Calculated properties

Ru (P6_3/mmc), ordered alloy with iridium at a site fraction x = 1/16 on the ruthenium sublattice, neutral Ru15Ir supercell, space group P-6m2; GGA-PBEsol; mean lattice constant a (of the host's cell) 2.693 Å; mean lattice constant c (of the host's cell) 4.255 Å